Calculated properties

Within r2SCAN+rVV10, the (010) surface plane of Mg3Te2Se (Cmc2_1, orthorhombic) is found to have a surface energy of 0.5 J m⁻². Within r²SCAN, MnZn2 (I41/amd) is found to have a G-modulus of 50 GPa and a Young's modulus (Y) of 127 GPa. BeSnP2 (I-42d, tetragonal) was studied in derived from AMSET without the carriers' screening of phonons (r2SCAN's bands fitted to HSE06's, with spin-orbit coupling), and from the phonons' Boltzmann equation (r2SCAN+rVV10), where its n-type zT_max at 900 K with κ_lat extrapolated from 300 K equals 0.299. SrCa3La2Bi2O12 (P1, triclinic) was studied in r2SCANh, where its computed bandgap energy equals 3.9 eV. Within r2SCANh, NaErMo2O8 (I-4, tetragonal) is found to have a static relative permittivity of 12. Within r²SCAN, LiCd2InSe4 (Cm, monoclinic) is found to have an E_form of -0.9 eV per atom. Within r2SCAN+rVV10, ScSbTe (Pnma, orthorhombic) is found to have a G-modulus of 40 GPa and a Young's modulus (Y) of 101 GPa. Within r²SCAN, the (010) surface of TiW2Ge6 (C222) is found to have an E_vac − E_F of 4.3 eV. Within r2SCAN+rVV10, the (210) surface plane of Hf2Sn (Pnma, orthorhombic) is found to have an E_vac − E_F of 4.3 eV. YMnSi (Pnma, orthorhombic) was studied in Meep, on r2SCAN, where its 365 nm extinction ratio as a wire-grid polarizer equals 25.0 dB and its transmittance of the wire-grid polariser at a wavelength of 365 nm equals 66 %. Within r2SCAN+rVV10, Ni2Te (P4/nmm, tetragonal) (no spin) is found to have a ρ_calc of 9.32 g/cm^3, a cohesive energy (E_coh) of 4.12 eV per atom and a total density of states (TDOS) at E_F of 0.756 per eV per atom. Within r2SCAN+D4, SbSiTe3 (R-3, rhombohedral) is found to have a volume per atom of 33 Å^3/atom. Within Boltzmann equation in the hybrid HSE06, trisodium niobate (Na3NbO4) (C2/m, monoclinic) is found to have a relative coherence contribution to the lattice thermal conductivity at 300 K (BTE, HSE06) of 37.07 %, a lattice thermal conductivity anisotropy ratio κ_max/κ_min at 300 K (BTE, HSE06) of 1.35, a lattice contribution to the thermal conductivity at 300 K, minimized over direction (Boltzmann equation, HSE06 hybrid functional) of 1.36 W/(m K), a mean ratio of phonon linewidth to phonon frequency at 300 K from the Boltzmann equation with HSE06 force constants of 5.06 % and a κ_l,avg (HSE06, T = 300 K) of 1.6 W/(m K). Within r2SCAN+rVV10, the (001) surface of HfGeTe (P4/nmm) is found to have an E_vac − E_F of 4.8 eV. Within Boltzmann equation in r2SCAN+rVV10, HgCd2Te3 (Cc) is found to have a κ_L anisotropy (max/min) at 300 K from the r²SCAN phonon BTE of 1.18, a smallest principal value of the lattice thermal conductivity tensor at 300 K from the Boltzmann transport equation with r²SCAN of 0.80 W/(m K), a ⟨Γ/ω⟩ (phonon BTE, r2SCAN, 300 K) of 5.06 % and an average κ_L at 300 K (BTE, r2SCAN) of 0.87 W/(m K). Within r²SCAN, Ca4Mg3In (R-3m) is found to have a minimum over directions of the phonon-limited resistivity ρ at 300 K (r2SCAN, with SOC correction if any) of 18.30 uOhm cm. Within r²SCAN, eitelite Na2Mg(CO3)2 is found to have a lattice thermal conductivity κ_a at 300 K from r2SCAN BTE calculations of 3.51 W/(m K), a lattice thermal conductivity along the b axis at 300 K (BTE, r2SCAN) of 3.51 W/(m K), a c-axis lattice thermal conductivity at 300 K from the Boltzmann transport equation with r2SCAN of 2.62 W/(m K), a phonon mean free path at 50% cumulative lattice thermal conductivity at 300 K (BTE, r2SCAN) of 7.1 nm, an average lattice thermal conductivity κ_L at 300 K without isotope scattering (Boltzmann transport equation, r2SCAN) of 3.23 W/(m K) and a four-phonon scattering fraction for heat-carrying modes at 300 K from the Boltzmann transport equation with r2SCAN of 27.2 %. Ta4MoC4 (I4/m, tetragonal) was studied in r²SCAN, where its net magnetic moment μ equals 0.0 μ_B/atom. silver gallium disulfide (AgGaS2) (I-42d, tetragonal) (temperature: 300) was studied in Boltzmann equation in PET-MAD, on a structure that the potential relaxed and DFT didn't, where its ratio of coherences' conductivity κ_C to total lattice thermal conductivity at 300 K (Boltzmann equation, machine-learned force field) equals 14.00 %, its fraction of the scattering of heat-carrying phonons arising from four-phonon (4ph) processes at 300 K in a Boltzmann transport calculation with a machine learning interatomic potential (MLIP) equals 30.8 %, its phonon mean-free-path at a normalised accumulated thermal conductivity of 0.5 at 300 K (Peierls–Boltzmann equation, ML interatomic potential) equals 8.8 nm, its lattice contribution to the a-axis thermal conductivity at 300 K (MLFF + BTE) equals 0.90 W/(m K), its MLIP-based phonon thermal conductivity in the b direction at 300 K from Boltzmann transport theory equals 0.90 W/(m K) and its lattice contribution to the c-axis thermal conductivity at 300 K from Boltzmann transport theory with a machine learning potential (MLP) equals 0.87 W/(m K). Measurements on it find a thermal conductivity of 1.5 W/(m K) (in the basal plane, 293 K) and a thermal conductivity of 1.4 W/(m K) (along c, 293 K). MgBeSi2P4 (I-4, tetragonal) was studied in Boltzmann equation in r2SCAN, where its fraction of the phonon thermal conductivity carried by interband tunneling at 300 K (r2SCAN BTE) equals 0.25 %, its κ_L anisotropy (max/min) at 300 K from the r²SCAN phonon BTE equals 1.03, its smallest principal value of the lattice thermal conductivity tensor at 300 K from the Boltzmann transport equation with r²SCAN equals 35.93 W/(m K), its ⟨Γ/ω⟩ (phonon BTE, r2SCAN, 300 K) equals 0.41 % and its average κ_L at 300 K (BTE, r2SCAN) equals 36.34 W/(m K). Ba2FeReO6 (Fm-3m, cubic) was studied in r2SCAN, with independent particles, where its extinction coefficient k of the film at 365 nm equals 0.38 and its film refractive index at 365 nm equals 2.72. Within r²SCAN, Mn3FeGe2 (Ibam) is found to have a volume per atom of 15 Å^3/atom. Within r²SCAN, Fe8Co2Si (C2/m) is found to have a volume per atom of 11 Å^3/atom. pyrochlore Lu2V2O7 (Fd-3m, cubic) was studied in r²SCAN, where its ρ_calc equals 7.72 g/cm^3, its energy relative to the most stable decomposition products equals 45 meV/atom and its cohesive energy (E_coh) equals 6.66 eV per atom.